compound  space group  system  method  remark  result
RuCo2Al3  P4/mmm  -  r²SCAN  -  N(E) within ~0.2 eV of E$_{F}$ 0.327 states/eV per atom
Ni-Al compound Ni$_{3}$Al  Pmmn  (100) facet, 6.1 Å thick  HSE12s  -  N(E) within ~0.2 eV of E$_{F}$ 0.489 states/eV per atom
Sn$_{4}$Si$_{4}$CGe$_{7}$  P1  $\mathrm{Ga_{Si}}$ (site 4 of 4), 1 out of 8  r2SCAN+SOC  -  ΔE$_{sub}$ -0.09 eV
SrHOI  P6$_{3}$mc  $\mathrm{Te_{I}}$, 1 out of 8  WC  doubtful: the moment doesn't fit the electron count, so bands are partly filled on this k-mesh  cell spin magnetic moment 0.778 Bohr magnetons; maximum site-projected spin moment 0.246 Bohr magnetons